Within HSE06 + transition-state theory with r²SCAN prefactors, oxygen vacancy in amorphous In–Zn–O (In:Zn = 2:1) (168-atom supercell, sample 3) (remark: a learned potential made the glass; not checked against measurements; corrected for the glass's own relaxation; a lower path may be missing) is found to have a log10 of the frequency factor D_0 for diffusion in cm²/s, charge +2, 100–400 °C of -0.8.